We ran r²SCAN+U on La2CoGaO6 [R-3] and found that its dominant Raman peak position (shifts > 50 cm⁻¹) is 537 cm^-1, its Raman scattering efficiency of the strongest peak above 50 cm⁻¹ is 303.7 10⁻⁹ per cm and steradian, its differential Raman cross-section per unit volume summed over all non-LO lines above 50 cm⁻¹ is 1186.5 10⁻⁹ per cm and steradian, its Raman peak area ratio A_strongest/A_total for non-LO modes above 50 cm⁻¹ is 26 % and its frequency of the highest optical mode at q = 0 neglecting LO–TO splitting is 732 cm^-1.

We ran r²SCAN+rVV10 on LiBiCl4 [P-1] and found that its dominant Raman peak position (shifts > 50 cm⁻¹) is 256 cm^-1, its Raman scattering efficiency of the strongest peak above 50 cm⁻¹ is 364.0 10⁻⁹ per cm and steradian, its differential Raman cross-section per unit volume summed over all non-LO lines above 50 cm⁻¹ is 1696.6 10⁻⁹ per cm and steradian, its Raman peak area ratio A_strongest/A_total for non-LO modes above 50 cm⁻¹ is 21 % and its frequency of the highest optical mode at q = 0 neglecting LO–TO splitting is 286 cm^-1.

We ran r2SCAN on Ge3Si [I-42d] and found that its dominant Raman peak position (shifts > 50 cm⁻¹) is 399 cm^-1, its Raman scattering efficiency of the strongest peak above 50 cm⁻¹ is 8217.9 10⁻⁹ per cm and steradian, its differential Raman cross-section per unit volume summed over all non-LO lines above 50 cm⁻¹ is 28165.8 10⁻⁹ per cm and steradian, its Raman peak area ratio A_strongest/A_total for non-LO modes above 50 cm⁻¹ is 29 % and its frequency of the highest optical mode at q = 0 neglecting LO–TO splitting is 399 cm^-1.

We ran PBEsol on KNaMgGeO4 [I-4] and found that its dominant Raman peak position (shifts > 50 cm⁻¹) is 738 cm^-1, its Raman scattering efficiency of the strongest peak above 50 cm⁻¹ is 76.1 10⁻⁹ per cm and steradian, its differential Raman cross-section per unit volume summed over all non-LO lines above 50 cm⁻¹ is 163.4 10⁻⁹ per cm and steradian, its Raman peak area ratio A_strongest/A_total for non-LO modes above 50 cm⁻¹ is 47 % and its frequency of the highest optical mode at q = 0 neglecting LO–TO splitting is 738 cm^-1.

When Ba2CuScO4 [P4/mmm] is calculated with r2SCAN, the dominant Raman peak position (shifts > 50 cm⁻¹) is 147 cm^-1, the Raman scattering efficiency of the strongest peak above 50 cm⁻¹ is 81.3 10⁻⁹ per cm and steradian, the differential Raman cross-section per unit volume summed over all non-LO lines above 50 cm⁻¹ is 138.9 10⁻⁹ per cm and steradian, the Raman peak area ratio A_strongest/A_total for non-LO modes above 50 cm⁻¹ is 59 % and the frequency of the highest optical mode at q = 0 neglecting LO–TO splitting is 683 cm^-1.